First-principles data

| Compound | Space group | Functional | Remark | E_mix (ref. Ti₂FeIr₂PdZn₂ and Ti₂FeIr₂PdGa₂, both P-4m2) [meV/atom] |
|---|---|---|---|---|
| Ti4Fe2Ir4Pd2Zn3Ga | Fmm2 | HSE06 | doubtful: it includes the strain energy of another functional's geometry | -18.30 |